Simulation summary

- BaPtSi₃ (space group I4mm, #107), neutral Pt interstitial, 25-atom host supercell, chemical potentials taken from the elemental phases: r2SCAN meta-GGA E_form 0.8 eV
- Cd3Zn3Se3Te2S (space group Cm): PET-OMat-S (machine-learned potential) ΔEf -0.6 eV atom⁻¹
- α-Ta2C (space group P-3m1), (10-10) surface, 10.8 Å film: GGA-PBE average nearest-neighbour interatomic distance 2.162 angstrom, extent of the slab's atomic coordinates along the surface normal 9.467 angstrom, shortest interatomic distance 2.106 angstrom
- ordered Mg₀.₅Zn₀.₅O (space group Pmn2₁, #31): MACE-MPA-0 (machine-learned potential) ΔEf -2.2 eV atom⁻¹
- delta-WN(112̄0) surface, film thickness 5.7 Å: PET-OMat-S (machine-learned potential) E_surf 1.7 J m⁻²
- VS₂ (space group P6₃/mmc, #194), two-dimensional (2D) nanosheet, 2 monolayers: PBE+D3(BJ) net spin moment 0.3 Bohr magnetons per atom
- TiN (space group I4/mmm, #139), -4.5% biaxial strain in the (001) plane: GGA-PBE DOS near EF (about ±0.4 eV) 0.354 states/eV per atom
- PtNiAl₂(100) surface (space group P2₁, #4), film thickness 14.2 Å: r2SCAN+rVV10 DOS near EF (about ±0.2 eV) 0.271 states/eV per atom
- delta-HfN(001) surface, film thickness 13.6 Å: GGA-PBEsol vacuum work function 2.4 eV; vs experiment: HfN (Fm-3m): work function 3.7 eV
- A15 Nb3Si (space group Pm-3n): GGA-PBE computed energy gap 0.0 eV; vs experiment: band gap 0 eV (A15, a metal, no gap)
- KHS(010) surface (space group P2₁/m, #11), film thickness 4.9 Å: GGA-PBEsol E_surf 0.2 J m⁻²
- ordered GaSe₀.₇₅S₀.₂₅ (space group P3m1, #156), Br-on-S substitution, on 1 of 4 sublattice sites: PBE+D3(BJ) a 3.773 angstrom, cell parameter along the c axis 15.70 angstrom, mean dopant-site bond length (CN = 3) 2.712 angstrom, volume change per atom 1.718 %